With HSE, we obtain for a complex of a B-on-Ge substitution and interstitial H (B_Ge–H_i) in zinc-blende SiGe (an ordered alloy, charge -1, spin 1/2, about C3v symmetry, nucleus: Ge with 4 Si at 2.40 to 2.41 Å, 5.87 Å from the atom with the most spin, mean of 3 alike) (remark: this charge is never the stable one; probably depends on the cell's size) a ∫(ρ↑ − ρ↓) dV over the atom's Voronoi cell of 0.016 electrons, a PAW-sphere s spin population of the atom of 0.006 electrons and a local p-channel spin population (PAW-sphere projection) of 0.005 electrons.
Calculations on the band of the antisymmetric W-F stretch of F bonded to W (one mode per cell) at the reacting site after the step O-H* + WF6 → O-WF5* + HF on (-111) facet of monoclinic HfO2 hydroxylated to 2.3 terminal and 2.3 bridging OH sites per nm² (1.3 nm² cell) with rev-vdW-DF2 (remark: not checked against measurements; the product may have lower forms) yield an infrared intensity per cell for polarization perpendicular to the surface of 0.2 km/mol.
With optB88-vdW//rev-vdW-DF2, we obtain for the reaction NH2* + O* → NH* + OH* on Ir(111) (remark: the same calculation in rev-vdW-DF2 missed its lab check) a barrier height from the separately adsorbed reactants of 1.10 eV.
Calculations on a Si-on-N antisite defect (Si_N) in beta-Si3N4 (charge 0, spin 1/2, on the N site with 3 Si at a mean 1.73 Å, about C3h symmetry, nucleus: N with 3 Si at 1.73 Å, 5.78 Å from the atom with the most spin, mean of 2 alike) with DD-PBE0 on HSE06 geometries (remark: this charge is never the stable one) yield an isotropic ¹⁴N hfcc of 0.55 MHz, an axial part b of the ¹⁴N hyperfine interaction (A∥ = a_iso + 2b) of 0.23 MHz, a quadrupolar coupling constant C_Q for nitrogen-14 of -2.31 MHz and a ∫(ρ↑ − ρ↓) dV over the atom's Voronoi cell of 0.004 electrons.
Calculations on the gas-phase addition Nb((CH3)3CN)(N(CH3)2)3 + HCl → Nb((CH3)3CNH)(N(CH3)2)3Cl with r²SCAN-D4//ωB97X-D3(BJ) (remark: not checked against measurements) yield a ΔH‡(298 K) relative to separated reactants on the singlet surface of -56.5 kJ mol⁻¹.
Calculations on the C-doped Σ7 (321)[-111] symmetric tilt grain boundary of bcc W (interstitial, 5.32 solute atoms per nm²) with r²SCAN + Landauer transport (remark: this method missed its lab check on pure metals' clean boundaries; the solute changed the boundary's structure; may not be converged) yield an added area-specific resistance vs. the undoped boundary of 0.57 fΩ m², a resistance-area product of 1.75 fΩ m², an average electron reflection coefficient of 59.2 % and a Landauer–Büttiker conductance per unit area of 0.3388 ×10¹⁵ S/m².
Calculations on the dissociation of adsorbed CH3NHCCH2 into adsorbed CH2CNHCH2 and H on Ru(0001) with rev-vdW-DF2 (remark: this method missed its lab check) yield an activation energy (E_a) relative to the adsorbed reactant state of 0.69 eV.
With r²SCAN+rVV10, we obtain for one Cs atom on free-standing pristine monolayer 1H-MoS2 (where it lands) (remark: this method missed its lab check) a magnitude of z relative to the sheet midplane of 4.40 Å.